We ran HSE06@PBE on the (0 1 0) AlGaIn₂P₄ surface (Cm) (4.0 Å thin film) and found that its VBM depth below vacuum is 6.2 eV.